First-principles data

Crystal & Space group & Method & Volume [A^3/atom] \\
\hline
AgBiCu₂₃As₇S₃₂ & Cm & r2SCANh & 18.5 \\